DFT results

| crystal | system | method | remark | segregation energy relative to a substitutional site in bulk NiSi (negative = favorable segregation) [eV] |
|---|---|---|---|---|
| Ti replacing Si at the (011) twin boundary in NiSi with the MnP structure | substitutional at a Si site 2.0 Å from the GB plane, one solute per 0.66 nm² | r²SCAN | not checked against measurements | 0.25 |